{"compound": "BaLa3Zn2", "space_group": "P4mm", "method": "HSE", "volume per atom [Å3/atom]": 34}
{"compound": "LiNa3I4", "space_group": "I-42m", "method": "r2SCAN+rVV10", "volume per atom [Å3/atom]": 40}